reconstructed fluorinated rutile TiO2(110) surface bearing both bridging and terminal F, with 7.0 HF adsorbed per nm², 1.15 nm² cell by r2SCAN+rVV10 (remark: a rebuilt layer, which a real surface needn't reach; sensitive to the slab's thickness) → ΔV_vac relative to the unmodified surface, referenced to the bulk-like potential in the slab interior -0.40 eV
hydroxylated monoclinic HfO2(-111) surface bearing 2.3 terminal OH/nm² and 2.3 bridging OH/nm², after 0.8 OH/nm² were substituted by F, 1.31 nm² cell by HSE06//r2SCAN+rVV10 → ΔV_vac relative to the unmodified surface, referenced to the bulk-like potential in the slab interior -0.03 eV
reconstructed fluorinated β-Ga2O3(010) with terminal and bridging F after adsorption of 0.7 HF/nm², 1.37 nm² cell by HSE06//r2SCAN+rVV10 (remark: a rebuilt layer, which a real surface needn't reach) → ΔV_vac relative to the unmodified surface, referenced to the bulk-like potential in the slab interior -0.08 eV
initially bare m-ZrO2(-111) after adsorption of 0.8 HCl/nm², 1.33 nm² cell by rev-vdW-DF2//r2SCAN+rVV10 → ΔV_vac relative to the unmodified surface, referenced to the bulk-like potential in the slab interior 0.10 eV
GaN(0001) (initially 0.75 ML NH2 + 0.25 ML NH3 filling the Ga top sites) with 1.0 F atoms per nm² in place of NH2, 1.05 nm² cell by HSE06//r2SCAN+rVV10 (remark: the polar slab has an unscreened field) → ΔV_vac relative to the unmodified surface, referenced to the bulk-like potential in the slab interior 0.21 eV
initially bare Si(100), with buckled dimers (p(2×2)), after adsorbing 10.2 Cl per nm², 1.18 nm² cell by RPBE//r2SCAN+rVV10 (remark: a rebuilt layer, which a real surface needn't reach; r2SCAN+rVV10 missed its lab check on level shifts) → ΔV_vac relative to the unmodified surface, referenced to the bulk-like potential in the slab interior 0.73 eV
AlN(10-10), with one NH2 on each top Al and one H on each top N, after replacing 1.1 NH2 per nm² by Cl, 0.93 nm² cell by HSE06//r2SCAN+rVV10 → ΔV_vac relative to the unmodified surface, referenced to the bulk-like potential in the slab interior 0.46 eV
β-Si3N4(0001) terminated by 6.0 NH2 and 6.0 NH per nm², after substitution of 0.7 NH2 per nm² by F, 1.50 nm² cell by r2SCAN+rVV10 → ΔV_vac relative to the unmodified surface, referenced to the bulk-like potential in the slab interior 0.18 eV
α-cristobalite SiO2(101) precovered with 4.9 F/nm², with a further 3.7 HF/nm² adsorbed, 1.63 nm² cell by HSE06//r2SCAN+rVV10 (remark: a rebuilt layer, which a real surface needn't reach) → ΔV_vac relative to the unmodified surface, referenced to the bulk-like potential in the slab interior 0.18 eV
InGaZnO4 (amorphous, OH-terminated, rearranged) with Br substituted for OH at an areal density of 6.9 nm⁻², 1.16 nm² cell by r2SCAN+rVV10 (remark: a rebuilt layer, which a real surface needn't reach; one patch of a glass that a learned potential made) → ΔV_vac relative to the unmodified surface, referenced to the bulk-like potential in the slab interior 1.27 eV
initially bare Ge(100), with buckled dimers (p(2×2)), after adsorbing 0.8 O per nm², 1.28 nm² cell by r2SCAN+rVV10 (remark: a rebuilt layer, which a real surface needn't reach; this method missed its lab check on level shifts) → ΔV_vac relative to the unmodified surface, referenced to the bulk-like potential in the slab interior 0.05 eV
fluorinated wurtzite ZnO(0001) (5.6 bridging F/nm²) after adsorption of 5.5 HF/nm², 1.08 nm² cell by HSE06//r2SCAN+rVV10 (remark: a rebuilt layer, which a real surface needn't reach; the polar slab has an unscreened field) → ΔV_vac relative to the unmodified surface, referenced to the bulk-like potential in the slab interior -0.88 eV